{"compound": "osmium monosilicide", "space_group": "Pm-3m", "method": "RPBE + defect scattering theory", "remark": "not checked against measurements; may not be converged with the cell's size; spin-orbit coupling would change it", "dilute-limit residual resistivity increase per at.% of excess Os, off-stoichiometry accommodated by vacancies on the Si sublattice [μΩ-cm]": 14.0, "dilute-limit residual resistivity increase per at.% of excess Si, off-stoichiometry accommodated by vacancies on the Os sublattice [μΩ-cm]": 8.18}